First-principles data

| compound | case | theory | remark | Bader charge of Xe [e] | largest displacement of an atom of the glass [Å] | strain energy of the glass [eV] |
|---|---|---|---|---|---|---|
| amorphous Si4O5N2 | one Xe atom, at one cell's bottleneck, in a ring of 8 Si, 1 N and 7 O atoms, centred 1.84 Å from the nearest atom of the undisturbed glass, closest contact Xe to O 2.61 Å, at the transition state | r2SCAN+rVV10 | a learned potential made the glass | 0.07 | 0.90 | 2.29 |